Computed values

Q: What does DFT (PBE) give for chalcopyrite MgSiN2 (2.5 GPa)?
A: The lattice constant a is 4.608 Å, the lattice constant c is 8.019 Å, the density is 3.137 g/cm³, the mean distance to the nearest neighbour is 1.841 Å, the shortest distance from Si to its first shell of neighbours is 1.757 Å and the longest distance from Si to its first shell of neighbours is 1.757 Å.
When MgSiN2 (Pna21) at ambient pressure is measured, the density is 3140 kg/m³, or 3.14 g/cm³ (ceramic, 300 K).